crystal & symmetry & case & functional & remark & result & measured \\
\hline
PtSSe & R-3m & - & rVV10 & - & average DOS within approximately ±0.4 eV of the Fermi level 0.167 states/eV per atom & - \\
CuSr2 & No. 12 & - & SevenNet-l3i5 (machine-learned potential) & - & formation enthalpy -0.08 eV per atom & - \\
ordered GeS1.5Te0.25Se0.25 & - & two-dimensional (2D) nanosheet & DFT-LDA & - & average DOS within approximately ±0.4 eV of the Fermi level 0.202 states/eV per atom & - \\
ordered Mg0.25Cd0.5Zn0.25Se & No. 111 & neutral magnesium antisite on the zinc site (Mg_Zn), 32-atom supercell, referenced to the pure elements & PET-OMAD-S (machine-learned potential) & - & formation enthalpy -1.12 eV & - \\
Sn2In4Au3 & No. 156 & magnesium at the tin position (Mg_Sn) (site 1 of 2), 1 out of 8 & SG4 & doubtful & substitutional energy -0.61 eV & - \\
ZrTaC2 & P4/nmm & - & MS1 & - & average DOS within approximately ±0.2 eV of the Fermi level 0.232 states/eV per atom & - \\
NbYSi (100) & No. 129 & 5.9 Å thin film & r2SCAN+D3(BJ) & - & E_surf 2.18 J/m^2 & - \\
ordered In0.375Ga0.125Al0.5N & No. 156 & oxygen at the nitrogen position (O_N) (site 2 of 8), 1 out of 32 & r2SCAN+rVV10 & doubtful & substitutional energy -1.76 eV & - \\
Sn2S3 (tin sesquisulfide) & No. 11 & two-dimensional (2D) nanosheet, 2 monolayers & HSE06 hybrid DFT & - & calculated Eg 1.48 eV & bulk Sn2S3 (Pnma): band gap = 1.09 eV \\
SiWO5 & No. 15 & iron at the silicon position (Fe_Si), 1 out of 4 & r2SCAN meta-GGA & - & total magnetization of the cell 4 μB; largest on-site spin moment 3.017 μB & - \\
GaZn2Ti3 (100) & No. 65 & 4.0 Å thin film & DFT-LDA & - & WF 3.98 eV & - \\
Na2MnNiO4 & P2/m & neutral Mn vacancy, 32-atom cell & PBEsol+U & - & total magnetization of the cell 13 μB; largest on-site spin moment 3.029 μB & - \\
Sc2TiZn3 & P4/mmm & (110) surface, 9.1 Å film & vdW-DF-cx & - & WF 3.95 eV & - \\
CdHg2SSe2 & Cmc21 & (100) surface, 19.2 Å film & HISS & doubtful: it includes the strain energy of another functional's geometry & E_surf 0.19 J/m^2 & - \\
Zn2PdMg4 & - & (0001) thin film, thickness ≈ 7 Å, indices referred to the ordered cell, Li substituted for the outermost Mg & r2SCAN meta-GGA & - & average DOS within approximately ±0.2 eV of the Fermi level 0.455 states/eV per atom & - \\
CoCu3Sn6 & P3m1 & - & DFT (PBEsol) & - & cell volume per atom 19.6 Å3/atom & - \\
InAu6Cr & No. 123 & neutral chromium antisite on the indium site (Cr_In), 32-atom supercell, referenced to the pure elements & OFR2 & not the ground state; doubtful: it includes the strain energy of another functional's geometry & formation enthalpy 0.72 eV & - \\
MoNb5Ti2 & No. 139 & - & DFT-LDA & - & average DOS within approximately ±0.4 eV of the Fermi level 1.489 states/eV per atom & - \\
V2Hf2C3N & No. 47 & neutral hydrogen interstitial (H_i), 32-atom supercell, referenced to the pure elements & PET-MAD-S 1.6 (machine-learned potential) & - & formation enthalpy 1.48 eV & - \\
Ga5AlAs2Sb4 & Cm & neutral As vacancy (next to 4 Ga), 36-atom cell, from the pure elements & SevenNet-l3i5 (machine-learned potential) & doubtful: a label or description may not fit the structure that was computed & formation enthalpy 2.04 eV & - \\
Sr3YZn4 & P4/mmm & (110) surface, 7.9 Å film & r2SCAN meta-GGA & - & WF 2.99 eV & - \\
ZnIr2Hf & No. 225 & neutral hafnium-site vacancy (V_Hf), calculated in a cell of 32 atoms & r2SCAN meta-GGA & - & average outward breathing displacement of the defect's nearest neighbours -0.069 Å; maximum change in position of a host atom 0.069 Å & - \\
ordered WSe0.5Te1.5 & No. 8 & - & r2SCAN+rVV10 & - & cell volume per atom 24.5 Å3/atom & - \\
AuNiSr2N & No. 123 & neutral nitrogen-site vacancy (V_N), calculated in a cell of 30 atoms & HSE06 hybrid DFT & - & average DOS within approximately ±0.4 eV of the Fermi level 0.395 states/eV per atom & - \\
ZnMg2Si (010) & No. 38 & 9.7 Å thin film & r2SCAN meta-GGA & - & calculated Eg 0.00 eV & - \\
GaNa2KH6 & No. 225 & - & HSE06 hybrid DFT & - & formation enthalpy 0.05 eV per atom & - \\
wolframite-type scandium tantalate & No. 13 & - & r2SCAN meta-GGA & - & median optical transition energy 8.189 eV & - \\
SrNbIr & P4/nmm & - & DFT (PBEsol) & - & average DOS within approximately ±0.2 eV of the Fermi level 0.796 states/eV per atom; Hill shear modulus 31.22 GPa; polycrystalline Young's modulus (Hill) 80.93 GPa; C11 159.5 GPa; C12 73.23 GPa; C13 44.76 GPa & - \\
PtSc6Se5 & No. 12 & neutral selenium-site vacancy (V_Se) (site 3 of 3), 36-atom supercell, referenced to the pure elements & DFT (PBEsol) & - & formation enthalpy 4.22 eV & - \\
In2ZnSc (001) & No. 63 & 12.4 Å thin film & DFT-LDA & - & WF 4.19 eV & - \\
Cu5PdBaP2 & No. 123 & neutral phosphorus-site vacancy (V_P), 36-atom supercell, referenced to the pure elements & PET-OMat-S (machine-learned potential) & - & formation enthalpy 1.85 eV & - \\
AuYbSb & - & (10-10) thin film, with a thickness of about 8 Å & DFT-LDA & - & average DOS within approximately ±0.2 eV of the Fermi level 0.206 states/eV per atom & - \\